When a Ge-vacancy complex (Ge_Si–V_Si) in elemental silicon (charge +1, spin 1/2, about Cs symmetry, nucleus: Si with 4 Si at 2.36 Å, 5.92 Å from the atom with the most spin, mean of 2 alike) is calculated with PBEsol on HSE06 geometries (remark: sensitive to the k-mesh; the isotropic part lacks core polarization), the isotropic ²⁹Si hyperfine parameter A_iso is -12.6 MHz and the anisotropic part b of the silicon-29 hyperfine interaction (where A∥ = a + 2b) is -1.67 MHz.